r2SCAN+rVV10 predicts that zinc-blende CuCl [F-43m] has a largest principal effective mass of holes of 1.67 m_e, an energy separation to the next band at the valence band maximum of 0.00 eV, a minimum energy separation to the next conduction band for states near the CBM of 5.00 eV and a smallest energy separation to the next band among states near the valence band maximum of 0.00 eV. As measured, it has a hole mass of 1.8 m_e (from exciton reduced and total masses, exciton spectroscopy).
r2SCAN+rVV10 predicts that indium(I) chloride [P4/nmm, tetragonal] has a largest principal effective mass of holes of 1.46 m_e, an energy separation to the next band at the valence band maximum of 0.61 eV, a minimum energy separation to the next conduction band for states near the CBM of 0.43 eV, a smallest energy separation to the next band among states near the valence band maximum of 0.39 eV and a hole effective mass averaged in the layer plane of 0.66 m_e.
r²SCAN predicts that RbNbOI4 [C2, monoclinic] has a largest principal effective mass of holes of 12.9 m_e, an energy separation to the next band at the valence band maximum of 0.34 eV, a minimum energy separation to the next conduction band for states near the CBM of 0.83 eV, a smallest energy separation to the next band among states near the valence band maximum of 0.14 eV and an average intralayer effective mass of electrons at the r²SCAN level of 1.46 m_e.
r²SCAN predicts that Sr2CoSeO6 [Fm-3m] has a largest principal effective mass of holes of 5.92 m_e, an energy separation to the next band at the valence band maximum of 0.42 eV, a minimum energy separation to the next conduction band for states near the CBM of 0.86 eV and a smallest energy separation to the next band among states near the valence band maximum of 0.06 eV.
r²SCAN predicts that CrSeCl [Pmmn, orthorhombic] (remark: or more) has a largest principal effective mass of holes of 50 m_e.
r2SCAN+rVV10 gives Ca3Sn4Te7 [R3, rhombohedral] a largest principal effective mass of holes of 0.34 m_e, an energy separation to the next band at the valence band maximum of 0.57 eV, a minimum energy separation to the next conduction band for states near the CBM of 0.05 eV, a smallest energy separation to the next band among states near the valence band maximum of 0.30 eV and an electron Fermi surface complexity factor of 9.7.
r²SCAN predicts that zinc germanium nitride [I-42d, tetragonal] has a largest principal effective mass of holes of 1.07 m_e, an energy separation to the next band at the valence band maximum of 0.17 eV, a minimum energy separation to the next conduction band for states near the CBM of 1.55 eV and a smallest energy separation to the next band among states near the valence band maximum of 0.09 eV.
r2SCAN+rVV10 gives mercury(I) tellurite [Pma2, orthorhombic] a largest principal effective mass of holes of 3.92 m_e, an energy separation to the next band at the valence band maximum of 0.78 eV, a minimum vertical separation between the two lowest conduction bands near the CBM of 0.18 eV, a smallest energy separation to the next band among states near the valence band maximum of 0.42 eV, an energy of the lowest opposite-spin conduction state above the conduction band minimum of 0.00 eV and a magnitude of the exchange splitting of the valence band edge of 0.00 eV.
r2SCAN+rVV10 predicts that LiHg2AsI2 [I-42d] has a largest principal effective mass of holes of 1.43 m_e, an energy separation to the next band at the valence band maximum of 0.00 eV, a minimum energy separation to the next conduction band for states near the CBM of 2.69 eV, a smallest energy separation to the next band among states near the valence band maximum of 0.00 eV, an energy of the lowest opposite-spin conduction state above the conduction band minimum of 0.00 eV and a magnitude of the exchange splitting of the valence band edge of 0.00 eV.
r²SCAN predicts that PbPo(BO3)2 [R-3, rhombohedral] has a largest principal effective mass of holes of 1.11 m_e, an energy separation to the next band at the valence band maximum of 2.02 eV, a minimum energy separation to the next conduction band for states near the CBM of 0.67 eV and a smallest energy separation to the next band among states near the valence band maximum of 1.90 eV.
r2SCAN+rVV10 predicts that TlLaSe2 [P6_3/mmc, hexagonal] has a largest principal effective mass of holes of 0.49 m_e, an energy separation to the next band at the valence band maximum of 0.51 eV, a minimum energy separation to the next conduction band for states near the CBM of 0.00 eV, a smallest energy separation to the next band among states near the valence band maximum of 0.15 eV, an energy of the lowest opposite-spin conduction state above the conduction band minimum of 0.00 eV and a magnitude of the exchange splitting of the valence band edge of 0.00 eV.
r²SCAN gives AgSeF5 [P4, tetragonal] a largest principal effective mass of holes of 40 m_e, an energy separation to the next band at the valence band maximum of 1.15 eV, a minimum energy separation to the next conduction band for states near the CBM of 0.95 eV, a smallest energy separation to the next band among states near the valence band maximum of 1.06 eV and a ⟨mh*⟩ parallel to the layers (r²SCAN) of 0.82 m_e.
r2SCAN+rVV10 gives LiMnAs [P4/nmm] a largest principal effective mass of holes of 3.00 m_e, an energy separation to the next band at the valence band maximum of 0.00 eV, a minimum energy separation to the next conduction band for states near the CBM of 0.00 eV and a smallest energy separation to the next band among states near the valence band maximum of 0.00 eV.
r²SCAN gives PbSn2GeS4 [R3m, rhombohedral] a largest principal effective mass of holes of 0.25 m_e, an energy separation to the next band at the valence band maximum of 2.07 eV, a minimum energy separation to the next conduction band for states near the CBM of 1.05 eV, a smallest energy separation to the next band among states near the valence band maximum of 1.76 eV and a highest conduction- or valence-band effective mass m* in any direction of 0.30 m_e.
r2SCAN+rVV10 gives IrIBr2 [C2/m, monoclinic] a largest principal effective mass of holes of 1.97 m_e, an energy separation to the next band at the valence band maximum of 0.80 eV, a minimum energy separation to the next conduction band for states near the CBM of 0.01 eV, a smallest energy separation to the next band among states near the valence band maximum of 0.53 eV and a hole effective mass averaged in the layer plane of 1.04 m_e.
r²SCAN predicts that HgZnGeS4 [I-4, tetragonal] has a largest principal effective mass of holes of 6.55 m_e, an energy separation to the next band at the valence band maximum of 0.31 eV, a minimum vertical separation between the two lowest conduction bands near the CBM of 1.40 eV, a smallest energy separation to the next band among states near the valence band maximum of 0.00 eV, an energy of the lowest opposite-spin conduction state above the conduction band minimum of 0.00 eV and a magnitude of the exchange splitting of the valence band edge of 0.00 eV.